{"formula": "near-interface N-Si2 dangling bond in the Si₃N₄/Si(001) system", "case": "0.6 Å from interface 2 on the amorphous Si₃N₄ side", "xc": "HISS", "remark": "one site in one model; shallow levels aren't counted", "equilibrium charge state for any Fermi level position in the Si gap [e]": -1}
{"formula": "beta-Si₃N₄", "case": "silicon on the nitrogen site (Si_N), charge +2, spin 1/2, on the N site with 3 Si at a mean 1.73 Å, about C1 symmetry, nucleus: N with 3 Si at 1.70 to 1.76 Å, 2.76 Å from the atom with the most spin", "xc": "HSE06 hybrid DFT", "a_iso(¹⁴N) [MHz]": 16.8, "b(¹⁴N) in A∥ = a + 2b [MHz]": 6.18, "e²Qq/h (¹⁴N) [MHz]": -1.75, "asymmetry parameter η": 0.18, "N↑ − N↓ in the atom's Voronoi cell [electrons]": 0.111, "s-orbital spin population in the atom's PAW sphere [electrons]": 0.007}
{"formula": "bare Si(100) slab with buckled Si–Si dimers in p(2×2) periodicity", "case": "reaction SiH3Me → SiH2Me* + H* (SiH3Me = methylsilane), cell footprint 1.18 nm²", "xc": "optB88-vdW//r2SCAN+rVV10", "remark": "not checked against measurements", "E(adsorbed products) − E(separated reactants) [eV]": -2.22}
{"formula": "low-density a-InGaZnO₄ (ρ = 5.53 g/cm³)", "case": "In atom (bonded to 5 O; 3.53 Å from the defect) at an O vacancy holding one H (charge -1; as H on metal; the missing O was bonded to 1 Ga and 2 Zn; nearest metals Ga at 1.8 Å, Zn at 2.1 Å, Zn at 2.6 Å, In at 2.9 Å and Ga at 3.1 Å)", "xc": "LAK on r2SCAN geometries", "remark": "such values missed their lab check, which had only other elements; a learned potential made the glass; the structure isn't a minimum in HSE06; it may ionize in a larger cell; metals trap two of the electrons, and in HSE06 such forms are almost never as stable as charge +1; includes a lasting rearrangement of the glass", "¹¹⁵In NMR quadrupolar coupling parameter C_Q [MHz]": -222}
{"formula": "gaseous AsH(NHMe)2", "case": "name: bis(methylamino)arsine", "xc": "binary-encounter-Bethe (BEB) theory on Hartree-Fock orbitals with an ωB97M-V threshold", "remark": "not checked against measurements", "maximum total electron-impact ionization cross section [Å²]": 14.4, "E(σ_max) for electron-impact ionization [eV]": 73}
{"formula": "electron attachment to an isolated Ti(NH₂)₃ molecule with dissociation into neutral Ti(NH₂)₂ and the NH₂⁻ anion", "xc": "r2SCAN-D4//ωB97X-D3(BJ)", "remark": "not checked against measurements", "thermochemical threshold Eth(0 K) [eV]": 3.48}
{"formula": "the gas-phase silylation HfCl4 + SiH2Cl2 → Hf(SiHCl2)Cl3 + HCl", "xc": "PW6B95-D3(BJ)//ωB97X-D3(BJ)", "remark": "not checked against measurements", "enthalpy change of the reaction at 298 K [kJ/mol]": 187.3}
{"formula": "hydroxylated (1̄11) face of monoclinic-phase HfO₂ bearing 2.3 terminal and 2.3 bridging OH groups per square nanometer", "case": "Hf atom (bonded to 4 F, and to 2 O of the surface) of intact adsorbed HfF4, surface coverage 0.76 nm⁻²", "xc": "PBEsol ΔSCF on r2SCAN+rVV10 geometries", "remark": "its lab check passed, but had no case like this; its calibration, in a metal, may not carry over; less sure for a transition metal in a compound", "binding energy Eb of the hafnium 4f7/2 level with respect to the vacuum level of the surface without adsorbates (calibrated to one measured line) [eV]": 21.91}